Simulation summary

- trigonal LuAuAl (P31m), Hf_Lu center, 1/9 substitution: PBEsol near-Fermi-level density of states (DOS, window half-width ≈ 0.4 eV) 0.466 states/eV per atom
- NiAgAl2 (P4/mmm), neutral Ni-on-Ag antisite, 32-atom cell, from the pure elements: HSE06 (remark: doubtful: it includes the strain energy of another functional's geometry) E_f -0.69 eV
- Zr2TiRh3 (Immm), neutral Rh interstitial, 36-atom cell: optB88-vdW near-Fermi-level density of states (DOS, window half-width ≈ 0.4 eV) 0.629 states/eV per atom
- TaRh2Al (P4/mmm), (110) surface, 8.1 Å film: LDA calculated band gap 0.00 eV
- Au2Cu3InSn6 (Cm), neutral Sn vacancy (next to 4 Au and 2 Cu), 36-atom cell: r2SCAN average outward displacement of the defect's nearest neighbors 0.109 Å, maximum displacement of a host atom from its unrelaxed position 0.268 Å
- Co2NiAgAl4 (Cmmm), (100) surface, 9.1 Å film: HSE06 near-Fermi-level density of states (DOS, window half-width ≈ 0.2 eV) 0.250 states/eV per atom
- Nb8Ir (I4/mmm), (100) surface, 19.4 Å film: MACE-MPA-0 (machine-learned potential) surface formation energy 2.37 J/m^2
- tetragonal BaMg2PtAu (I4mm): PBEsol near-Fermi-level density of states (DOS, window half-width ≈ 0.2 eV) 0.414 states/eV per atom, G_VRH 21.04 GPa, aggregate Young's modulus Y (VRH) 56.57 GPa, elastic modulus C11 79.60 GPa, elastic modulus C12 44.85 GPa, elastic modulus C13 51.58 GPa
- monoclinic MgZrTa2O8 (P2), V_O^× center (site 1 of 4), 24-atom host supercell: r2SCAN+D3(BJ) calculated largest spacing between adjacent energy levels near the Fermi level 2.626 eV, calculated electronic gap between occupied and empty levels 1.389 eV
- YScInN3 (P4/nmm), (100) surface, 9.9 Å film: r2SCAN surface formation energy 2.11 J/m^2
- NaCd7O8 (Fmmm), close pair: HSE06 (remark: doubtful: it includes the strain energy of another functional's geometry) pair interaction energy (negative = attractive) 0.082 eV
- tetragonal ordered Ta0.75Nb0.25Ni (I4mm): PBEsol near-Fermi-level density of states (DOS, window half-width ≈ 0.4 eV) 0.588 states/eV per atom, G_VRH 82.97 GPa, aggregate Young's modulus Y (VRH) 221.7 GPa, highest Γ-point phonon frequency of the simulation cell 234.4 1/cm, ΔE_mix vs. P4/nmm TaNi and P4/nmm NbNi 0.088 meV/atom, VRH Poisson's ratio 0.336
- hexagonal RbK2Bi (P-6m2), Sr_K center (next to 3 Bi and 6 K), 1/12 substitution: BLYP (remark: doubtful: the moment doesn't fit the electron count, so bands are partly filled on this k-mesh) total magnetization of the cell 0.500 Bohr magnetons, maximum site-projected spin moment 0.057 Bohr magnetons
- BaAu2Si (I41/amd), (110) surface, 9.4 Å film: PBEsol surface formation energy 0.50 J/m^2
- B3 aluminum antimonide, Fe_Al center, 1/27 substitution: HSE06 total magnetization of the cell 5 Bohr magnetons, maximum site-projected spin moment 3.823 Bohr magnetons
- Fe2Pt5Pd5 (C2/m), Ag substituting for Pt (next to 2 Fe, 7 Pd and 3 Pt), 1 in 15: r2SCAN lattice parameter along the a axis 11.66 Å, b-axis lattice constant 3.874 Å, lattice parameter c 8.753 Å, ⟨d⟩ from the doped site to its 12 NNs 2.784 Å, ΔV/V (per-atom volumes) 0.320 %
- Li5CuO4 (C2/m): r2SCAN+rVV10 calculated largest spacing between adjacent energy levels near the Fermi level 2.232 eV, calculated electronic gap between occupied and empty levels 1.399 eV
- tetragonal cadmium indate (I41/amd), Na_Cd center, 1/4 substitution: DD-r2SCANH calculated largest spacing between adjacent energy levels near the Fermi level 2.410 eV, calculated electronic gap between occupied and empty levels 0.000 eV, total magnetization of the cell 1 Bohr magnetons, maximum site-projected spin moment 0.166 Bohr magnetons
- rhombohedral BTO (R3m), Sr_Ti center, 1/7 substitution: PBEsol lattice parameter along the a axis 5.754 Å, lattice parameter c 7.086 Å, ⟨d⟩ from the doped site to its 6 NNs 2.319 Å, ΔV/V (per-atom volumes) 6.694 %
- RuPdGa2, (110) film, about 9 Å thick, with In for the outermost Ga: rev-vdW-DF2 near-Fermi-level density of states (DOS, window half-width ≈ 0.2 eV) 0.549 states/eV per atom
- monoclinic Pd3NiGe4 (Pm), Sn_Ge center (next to 2 Ge, 2 Ni and 4 Pd), 1/16 substitution: r2SCAN lattice parameter along the a axis 5.740 Å, b-axis lattice constant 3.526 Å, lattice parameter c 6.190 Å, ⟨d⟩ from the doped site to its 8 NNs 2.720 Å, ΔV/V (per-atom volumes) 1.379 %
- rhombohedral SrPtO3 (R-3): r2SCAN electron effective mass 3.44 m0
- tetragonal Ag5Cu2 (I4/mmm): PBEsol formation energy per atom 0.04 eV per atom
- tetragonal SrIr2In2(100) slab (I4/mmm), slab thickness = 4.5 Å: SevenNet-l3i5 (machine-learned potential) surface formation energy 0.75 J/m^2